DFT results

We ran r2SCAN+rVV10 on Cs₂Mg₃S₄ (Ibam, no. 72) and found that its B0 is 29 GPa.

We ran r2SCAN meta-GGA on Co₂H (Pbcn, no. 60) and found that its B0 is 227 GPa.

When orthorhombic ZnSnN₂ (Pna2₁, no. 33) is calculated with r2SCAN meta-GGA, the B0 is 151 GPa.

When Ti₃W₂Si₃ (P6₃/mcm, no. 193) is calculated with r2SCAN meta-GGA, the B0 is 197 GPa.